Compound & Case & Theory & Remark & CBM depth below vacuum [eV] \\
\hline
InTe & sheet, two layers, turned 180°, Te over Te & HSE06 & - & 3.71 \\
In$_{2}$SeS & atomically thin sheet & PBE+D3(BJ) & doubtful & 4.56 \\
PtSe2 & sheet & HSE06 & - & 4.21 \\
GaS & atomically thin sheet, two layers, turned 180°, S over a hollow & HSE06@PBE & - & 3.63 \\
GaInS$_{2}$ & atomically thin sheet, two layers, parallel, S over S & r²SCAN & doubtful & 4.72 \\
Al$_{2}$SeS & atomically thin sheet, two layers, turned 180°, Se over S & PBE+D3(BJ) & doubtful & 4.11 \\
AsSbSe$_{2}$Te & atomically thin sheet & r2SCAN+D3(BJ) & doubtful & 4.63 \\
GaInSeTe & atomically thin sheet, two layers, turned 180°, Se over Te & LDA & doubtful & 4.87 \\
PtSSe & atomically thin sheet & LDA & doubtful & 5.10 \\
HfSe$_{2}$ & atomically thin sheet, two layers, parallel, Se over Se & r²SCAN & - & 5.05 \\
ZrSSe & sheet, two layers, turned 180°, S over Se & HSEsol & doubtful & 5.30 \\
CdCl$_{2}$ & atomically thin sheet, two layers, turned 180°, Cl over a deeper Cl & PBE+D3(BJ) & - & 4.20 \\
SnS$_{2}$ & atomically thin sheet, two layers, turned 180°, S over S & r2SCAN+rVV10 & - & 5.30 \\
MoSe$_{2}$ & atomically thin sheet, two layers, turned 180°, Se over Se & LDA & - & 4.12 \\
WTe$_{2}$ & atomically thin sheet, two layers, parallel, Te over W & HSE06 & doubtful: the step to a band edge, which was taken from another method's bands, may not hold here & 3.48 \\
ZrSeTe & atomically thin sheet, two layers, turned 180°, Te over Zr & LDA & doubtful & 5.51 \\
MoSSe & atomically thin sheet, two layers, turned 180°, S over a hollow & rev-vdW-DF2 & doubtful & 3.89 \\
GaSe & atomically thin sheet, two layers, turned 180°, Se over Ga & rev-vdW-DF2 & - & 4.30 \\
In$_{2}$S$_{3}$ & atomically thin sheet, two layers, turned 180°, S over In & PBE+D3(BJ) & - & 5.86 \\
InSbSe$_{2}$Te & atomically thin sheet, two layers, turned 180°, Te over Se & PBE+D3(BJ) & doubtful & 5.57 \\
BiSbSeTe2 & sheet & LDA & doubtful & 4.69 \\
InSe & atomically thin sheet, two layers, turned 180°, Se over In & HSE06 & - & 4.30 \\
Bi$_{2}$SSe$_{2}$ & atomically thin sheet, two layers, parallel, Se over Se & r2SCAN+rVV10 & - & 4.99 \\
GeSb$_{2}$Se$_{4}$ & atomically thin sheet & rev-vdW-DF2 & doubtful & 4.98 \\